Calculated properties

MoN5Ti4 [C2/m]; r2SCAN+rVV10; density of electronic states g(E) within roughly 0.4 eV on either side of the Fermi level: 0.389 states/eV per atom